Computed values

* H-transfer step from adsorbed CH₃CH₂CH₂CH₃ to the Ru(0001) surface, CH₃CH₂CH₂CH₃* → CH₃CH₂CH₂CH₂* + H*: RPBE//rev-vdW-DF2 (remark: not checked against measurements) reaction energy (each species adsorbed separately) 0.13 eV
* AlCl* → Al* + Cl* on Mo(321): RPBE//rev-vdW-DF2 (remark: this method puts whole depositions too far uphill) reaction energy (each species adsorbed separately) -0.51 eV